Computed values

Y8GaSe4S3 [R-3m], Br substituting for Se (site 2 of 2), 1 in 8 by HSE -> density of states within about 0.4 eV of the Fermi level 0.297 states/eV per atom
SrMg6Sn2 [P4/mmm, No. 123], Sb_Sn center, substituted fraction x = 1/8 by HSE (remark: doubtful) -> density of states within about 0.4 eV of the Fermi level 0.316 states/eV per atom
RuIrO4 [I4_1md, No. 109] by DFT-LDA -> density of states within about 0.4 eV of the Fermi level 0.483 states/eV per atom, energy of mixing from RuO2 and IrO2 in the P42/mnm structure -12.09 meV/atom, shear modulus (Hill average) 94.81 GPa, Young's modulus (Hill average) 259.0 GPa, highest zone-centre vibration of the computed cell 784.5 cm⁻¹, Poisson's ratio (Hill average) 0.366
Ir4NiPd4 [Imm2, No. 44] by DFT-LDA -> density of states within about 0.4 eV of the Fermi level 1.467 states/eV per atom
Pt2CuAl [P4/mmm, No. 123] by WC -> density of states within about 0.4 eV of the Fermi level 0.206 states/eV per atom
CuPS [Pnma], Te substituting for P, 1 in 8 by r2SCAN+SOC -> density of states within about 0.4 eV of the Fermi level 0.146 states/eV per atom
NpIr2Si2 [P4/nmm, No. 129], Zn_Si center (5-fold site), 6.25% Zn-doped by GGA-PBEsol (remark: not the ground state) -> density of states within about 0.4 eV of the Fermi level 1.613 states/eV per atom, spin polarisation near the Fermi level 67.25 %, net spin moment of the cell 27.88 μB, largest spin moment on one atom 3.349 μB
LaRhGa6 [P4/mmm] by HSE -> density of states within about 0.4 eV of the Fermi level 0.261 states/eV per atom
BaPdSiGe2 [Fmm2, No. 42] by GGA-PBEsol -> density of states within about 0.4 eV of the Fermi level 0.357 states/eV per atom
Nb3W5 [Im-3m], neutral W-on-Nb antisite, 32-atom cell by optB88-vdW -> density of states within about 0.4 eV of the Fermi level 0.504 states/eV per atom
Ag9In5 [P3m1, No. 156], Al_In center (site 2 of 5), 20% Al-doped by HSE -> density of states within about 0.4 eV of the Fermi level 0.315 states/eV per atom
Ca3ZnAl3Ge2 [P-62m, No. 189], V_Ca^{0} center, 27-atom simulation cell by OFR2 -> density of states within about 0.4 eV of the Fermi level 0.261 states/eV per atom
Ni2AuCu [I-4m2, No. 119], V_Au^{0} center, 32-atom simulation cell by GGA-PBEsol -> density of states within about 0.4 eV of the Fermi level 1.322 states/eV per atom, spin polarisation near the Fermi level -39.29 %, net spin moment of the cell 6.03 μB, largest spin moment on one atom 0.424 μB
Hf5AlSn2 [C2/c, No. 15], V_Hf^{0} center (6-fold site), 32-atom simulation cell by GGA-PBEsol -> density of states within about 0.4 eV of the Fermi level 0.927 states/eV per atom
Y6Bi2Sb3Te [P-1, No. 2], In_Sb center (site 1 of 2), substituted fraction x = 1/9 by BEEF-vdW -> density of states within about 0.4 eV of the Fermi level 0.258 states/eV per atom
hcp Cd, H_i^{0} center, 36-atom simulation cell by DFT-LDA -> density of states within about 0.4 eV of the Fermi level 0.278 states/eV per atom